addition reaction OsO<sub>4</sub> + N<sub>2</sub>H<sub>4</sub> → OsO<sub>3</sub>(NH<sub>2</sub>NH)(OH) in the gas phase by PBE0-D3(BJ)//ωB97X-D3(BJ) (remark: not checked against measurements; part of the path wasn't followed, so the barrier may be higher) => enthalpy of the singlet transition state relative to the separated reactants at 298 K 85.6 kJ mol⁻¹
gas-phase reaction RuO(NH<sub>2</sub>)<sub>2</sub>F<sub>2</sub> + NH<sub>3</sub> → RuO(NH<sub>2</sub>)<sub>3</sub>F + HF by PBE0-D3(BJ)//ωB97X-D3(BJ) (ωB97X-V for some structures) (remark: the same calculation in ωB97M-V missed its lab check on activation energies) => enthalpy of the singlet transition state relative to the separated reactants at 298 K 20.5 kJ mol⁻¹
gas-phase ligand exchange Mo((CH3)3CN)2(N(CH3)2)2 + SiH2Cl2 → Mo((CH3)3CN)2(N(CH3)2)Cl + SiH2ClN(CH3)2 by ωB97M-V//ωB97X-D3(BJ) (remark: not checked against measurements) => enthalpy of the singlet transition state relative to the separated reactants at 298 K -7.0 kJ mol⁻¹
the gas-phase ligand exchange SiH2(CH2CH3)(N(CH3)2) + Zn(C2H5)2 → SiH(CH2CH3)2(N(CH3)2) + ZnH(C2H5) by PW6B95-D3(BJ)//ωB97X-D3(BJ) (remark: not checked against measurements) => enthalpy of the singlet transition state relative to the separated reactants at 298 K 72.9 kJ mol⁻¹
gas-phase reaction Si(OCH<sub>3</sub>)(OH)<sub>3</sub> + H<sub>2</sub>O → Si(OH)<sub>4</sub> + CH<sub>3</sub>OH by ωB97M-V//ωB97X-D3(BJ) (remark: this method missed its lab check on activation energies) => enthalpy of the singlet transition state relative to the separated reactants at 298 K 72.1 kJ mol⁻¹
gas-phase reaction of Al(CH<sub>3</sub>CH(CH<sub>3</sub>)O)(CH<sub>3</sub>)<sub>2</sub> with HI to form Al(CH<sub>3</sub>CH(CH<sub>3</sub>)O)(CH<sub>3</sub>)I and CH<sub>4</sub> by PW6B95-D3(BJ)//ωB97X-D3(BJ) (remark: the same calculation in ωB97M-V missed its lab check on activation energies) => enthalpy of the singlet transition state relative to the separated reactants at 298 K 7.0 kJ mol⁻¹
protonolysis reaction SnCl<sub>4</sub> + CH<sub>3</sub>C(O)OH → Sn(CH<sub>3</sub>C(O)O)Cl<sub>3</sub> + HCl in the gas phase by ωB97M-V//ωB97X-D3(BJ) (remark: this method missed its lab check on activation energies) => enthalpy of the singlet transition state relative to the separated reactants at 298 K 37.2 kJ mol⁻¹
O + Zn(C<sub>2</sub>H<sub>5</sub>)<sub>2</sub> → OH + Zn(CH<sub>3</sub>CH)(C<sub>2</sub>H<sub>5</sub>) (abstraction, gas phase) by PW6B95-D3(BJ)//ωB97X-D3(BJ) (remark: the same calculation in ωB97M-V missed its lab check on activation energies; the saddle lies below the separated products) => enthalpic barrier at 298 K from infinitely separated reactants along the triplet reaction path -101.8 kJ mol⁻¹
gas-phase reaction TiBr<sub>3</sub>Cl + HCl → TiBr<sub>2</sub>Cl<sub>2</sub> + HBr by PW6B95-D3(BJ)//ωB97X-D3(BJ) (remark: the same calculation in ωB97M-V missed its lab check on activation energies) => enthalpy of the singlet transition state relative to the separated reactants at 298 K 51.9 kJ mol⁻¹
ligand swap between BCl<sub>3</sub> and Si(CH<sub>3</sub>)<sub>3</sub>(N(CH<sub>3</sub>)<sub>2</sub>) in the gas phase, forming BCl<sub>2</sub>N(CH<sub>3</sub>)<sub>2</sub> + SiCl(CH<sub>3</sub>)<sub>3</sub> by ωB97M-V//ωB97X-D3(BJ) (remark: not checked against measurements) => enthalpy of the singlet transition state relative to the separated reactants at 298 K -4.6 kJ mol⁻¹
the gas-phase protolysis Rh(CH2CHCH2)(CO)2 + CH3C(O)OH → Rh(CH3C(O)O)(CO)2 + CH3CHCH2 by ωB97M-V//ωB97X-D3(BJ) (remark: this method missed its lab check on activation energies; part of the path wasn't followed, so the barrier may be higher) => enthalpy of the singlet transition state relative to the separated reactants at 298 K 67.6 kJ mol⁻¹
the gas-phase reaction HfCpCl3 + cyclo[OSiH2OSiH2OSiH2] → Hf(OSiH2OSiH2OSiH2(cyclo[CHCHCHCHCH]))Cl3, second reactant: a molecular model of a siloxane ring of three Si; surface modeled: silica by PBE0-D3(BJ)//ωB97X-D3(BJ) (remark: not checked against measurements; another of the model's groups binds in the highest saddle, which may lie too low) => enthalpy of the singlet transition state relative to the separated reactants at 298 K 135.9 kJ mol⁻¹
the gas-phase protolysis BCl(NH2)2 + NH3 → B(NH2)3 + HCl by ωB97M-V//ωB97X-D3(BJ) (remark: this method missed its lab check on activation energies) => enthalpy of the singlet transition state relative to the separated reactants at 298 K 40.8 kJ mol⁻¹
gas-phase reaction In(CH<sub>3</sub>O)<sub>2</sub>(CH<sub>3</sub>) + CH<sub>3</sub>OH → In(CH<sub>3</sub>O)<sub>3</sub> + CH<sub>4</sub> by r2SCAN-D4//ωB97X-D3(BJ) (remark: the same calculation in ωB97M-V missed its lab check on activation energies) => enthalpy of the singlet transition state relative to the separated reactants at 298 K 53.7 kJ mol⁻¹
reaction RuOF<sub>4</sub> + (CH<sub>3</sub>)<sub>3</sub>CNH<sub>2</sub> → RuO((CH<sub>3</sub>)<sub>3</sub>CNH)F<sub>3</sub> + HF in the gas phase by PW6B95-D3(BJ)//ωB97X-D3(BJ) (remark: the same calculation in ωB97M-V missed its lab check on activation energies) => enthalpy of the singlet transition state relative to the separated reactants at 298 K -51.6 kJ mol⁻¹
the gas-phase oxidative addition Ir(acac)(cod) + N2H4 → Ir(acac)(NH2)2(cod), acac: acetylacetonate, cod: 1,5-cyclooctadiene by PW6B95-D3(BJ)//ωB97X-D3(BJ) (remark: the same calculation in ωB97M-V missed its lab check on activation energies; spin-contaminated) => enthalpy of the singlet transition state relative to the separated reactants at 298 K 172.3 kJ mol⁻¹